DFT results

Q: What does DFT (PBEsol) give for Y₂NiAg (Amm2, No. 38)?
A: The electronic density of states near the Fermi level (within about 0.2 eV) is 0.682 states/eV per atom, the mean magnitude of the group velocity on the Fermi surface is 4.082 10⁵ m/s, the isotropic shear modulus μ (Hill approximation) is 24.43 GPa, the VRH-averaged elastic modulus E is 66.38 GPa, the polycrystalline Poisson's ratio ν (Hill average) is 0.359 and the polycrystalline longitudinal elastic wave velocity vl is 4.090 km s⁻¹.

Task: estimate the rSCAN result for VTiCN (R3m, No. 160) (under 7.5 GPa pressure).
Answer: cell volume per atom 9.0 Å³/atom